* WZrTeO8 (space group C2): r2SCAN meta-GGA formation energy -2.18 eV/atom
* Bi2BaO6 (space group P-31m): HSE06 hybrid DFT magnetization M 0.00 μB per atom
* Hg6SiAs2S2F6 (space group R3m): r2SCAN+rVV10 magnetization M 0.00 μB per atom
* Lu2S3 (space group Ia-3): r2SCAN meta-GGA formation energy -2.32 eV/atom
* Ir3CsO6 (space group P6_3/mmc), no spin: r2SCAN meta-GGA D_calc 7.76 g/cm^3, cohesive energy Ec 4.64 eV/atom, electronic density of states at the Fermi level N(EF) 0.753 per eV per atom
* Be2HfMg3B26 (space group P1): r2SCAN+rVV10 formation energy -0.15 eV/atom
* K2MgNb2O4F6 (space group Fmm2): r2SCAN+rVV10 formation energy -3.26 eV/atom
* Mg2Li2SbAs (space group I-42d): r2SCAN+rVV10 magnetization M 0.00 μB per atom
* Ba2InAlO5 (space group I4/mmm): HSE06 hybrid DFT formation energy -2.58 eV/atom
* Ga2IrCo (space group Fm-3m), no spin: r2SCAN+rVV10 shear elastic modulus 61.3 GPa, Young's modulus E 169 GPa
* RhCu3H (space group P63mc): r2SCAN meta-GGA shear elastic modulus 56 GPa, Young's modulus E 152 GPa
* In3Te2Se (space group I4/mmm), neutral In vacancy defect: r2SCAN+rVV10 change in net magnetic moment per vacancy 0.00 μB
* Cu16Hg8ThSi7Te32 (space group P-42m): HSEsol formation energy -0.25 eV/atom
* Mg6B14O26(SO4) (space group R3): r2SCAN meta-GGA shear elastic modulus 86 GPa, Young's modulus E 211 GPa
* Hf6CsO11N (space group C2/c): r2SCAN meta-GGA formation energy -3.36 eV/atom
* orthorhombic Ca3AsN: r2SCAN meta-GGA formation energy -1.30 eV/atom
* Sr4Li4Sb3As (space group Pm): r2SCAN meta-GGA shear elastic modulus 27 GPa, Young's modulus E 66 GPa
* Al5C3N(20-21) slab (space group P6_3/mmc): r2SCAN meta-GGA (remark: may be polar) γ_surf 2.03 J m-2
* Sc2Ca2O5 (space group Cmcm): r2SCAN meta-GGA average volume per atom 12.4 Å^3/atom
* Mo2WTa2O14 (space group C2/m): HSE06 hybrid DFT calculated band gap Eg 3.34 eV
* IrSn7TiGa15O40 (space group P1): r2SCANh calculated band gap with SOC 1.48 eV, signed distance to the hull of all other phases (positive above) 94 meV atom⁻¹
* ReCu2Cl6(10-11) slab (space group P321), slab: large: the study of adsorption in HSE06 (starting from r2SCAN+rVV10's structures) adsorption energy E_ads of CO calculated with the HSE06 hybrid functional -0.74 eV
* Hf3Pt2CuIn2Sb (space group I-4m2), (102) surface: r2SCAN meta-GGA (remark: may be polar) γ_surf 1.74 J m-2
* AuRbO2 (space group Cmcm): r2SCAN meta-GGA bulk modulus K 33 GPa
* Zr2InSn3H4 (space group C2): r2SCAN meta-GGA magnetization M 0.00 μB per atom
* RbThZrP3 (space group P21/m): HSEsol calculated band gap Eg 0.60 eV
* Cd24Mg5GeSe30 (space group C2): HSEsol calculated band gap Eg 1.04 eV
* Ni3La2Ge5(021) slab (space group Ibam), no spin: r2SCAN meta-GGA vacuum work function 3.89 eV
* Be2LiBO4 (space group Pnma): r2SCAN meta-GGA D_calc 2.94 g/cm^3, signed distance to the hull of all other phases (positive above) 16 meV atom⁻¹, cohesive energy Ec 6.10 eV/atom
* K3SnPo3 (space group P21/c): r2SCAN+rVV10 shear elastic modulus 8 GPa, Young's modulus E 21 GPa
* Hf4Sc10CsS24 (space group P2/m): r2SCAN+rVV10 average volume per atom 25.8 Å^3/atom
* W2O5 (space group P2/m): r2SCAN+U average volume per atom 13.4 Å^3/atom